When a neutral Pd self-interstitial (Pd(i)) in SrPd4Si2 (P42/mnm, #136) (calculated in a cell of 28 atoms) is calculated with hybrid DFT (HSE06), the electronic DOS in a window of about ±0.4 eV centered on the Fermi energy is 0.300 states/eV per atom.

We ran DFT (PBEsol) on a neutral Si-on-Mo antisite defect (Si(Mo)) (site 1 of 2) in Nb2Mo3Si10 (Fmmm, #69) (calculated in a cell of 45 atoms) and found that its electronic DOS in a window of about ±0.4 eV centered on the Fermi energy is 0.231 states/eV per atom.

When a substitutional Au impurity at the Ti site (Au(Ti)) in B2 TiRu (Pm-3m, #221) (1/16 substitution) is calculated with r2SCAN+rVV10, the electronic DOS in a window of about ±0.4 eV centered on the Fermi energy is 0.347 states/eV per atom.

When a neutral Cu vacancy (V(Cu)) (7-fold site) in ordered YCuGe0.5Sn0.5 (P3m1, #156) (calculated in a cell of 24 atoms) is calculated with DFT (PBEsol), the electronic DOS in a window of about ±0.4 eV centered on the Fermi energy is 0.304 states/eV per atom.

We ran DFT (PBEsol) on Mg3IrGa3Ge2 (P31m, #157) and found that its electronic DOS in a window of about ±0.4 eV centered on the Fermi energy is 0.333 states/eV per atom.

When Sn substituting for In (next to 1 N) in In3AlN2As2 (Cm) (1 in 12) is calculated with DFT (r2SCAN), the electronic DOS in a window of about ±0.4 eV centered on the Fermi energy is 0.102 states/eV per atom.

We ran DFT (r2SCAN) on In5NAs4 (Imm2, #44) and found that its electronic DOS in a window of about ±0.4 eV centered on the Fermi energy is 0.039 states/eV per atom.

We ran optB88-vdW on a neutral Mg vacancy (next to 12 Cu, 1 Mg and 3 Y) in Mg3YCu8 (P1) (36-atom cell) and found that its electronic DOS in a window of about ±0.4 eV centered on the Fermi energy is 0.461 states/eV per atom.